crystal & space group & system & theory & remark & maximum zone-center phonon frequency (no LO-TO splitting) [cm⁻¹] & experiment \\
\hline
AgScF4 & R-3m & - & PBE & without LO-TO splitting & 442 & - \\
trigonal InGaSb$_2$ & P3m1 & - & PBEsol & without LO-TO splitting & 205 & - \\
WC-type NbN & P-6m2 & at 4 GPa & PET-OMat-S (machine-learned potential) & without LO-TO splitting & 545 & - \\
Al4PAs2Sb & R3m & +1% uniaxial strain along [0001] & r²SCAN & without LO-TO splitting & 426 & - \\
TaWMoN3 & R3 & +1.5% biaxial strain in the (0001) plane & PBE & without LO-TO splitting & 520 & - \\
hexagonal CdPbSi & P6$_3$/mmc & - & PET-MAD-S 1.6 (machine-learned potential) & without LO-TO splitting & 170 & - \\
InTe & - & sheet & r²SCAN & without LO-TO splitting & 204 & - \\
rock-salt titanium mononitride & - & +1.5% uniaxial deformation along [110], cell otherwise fixed & LDA & without LO-TO splitting & 551 & - \\
orthorhombic GaAl$_2$AsSb$_2$ & Imm2 & pressure: 3 GPa & r²SCAN & without LO-TO splitting & 373 & - \\
orthorhombic Co$_3$Cu$_4$Al$_5$ & Cmm2 & - & PET-OMat-S (machine-learned potential) & without LO-TO splitting & 401 & - \\
rutile stannic oxide & - & +2.25% shear deformation between [100] and [001] & MACE-MPA-0+D3(BJ) (machine-learned potential) & without LO-TO splitting & 727 & unstrained SnO2 (rutile, P42/mnm): highest zone-centre phonon 776 cm⁻¹ (single crystal, B2g, Raman) \\
trigonal MgZnO$_2$ & P3m1 & - & PBE & without LO-TO splitting & 516 & - \\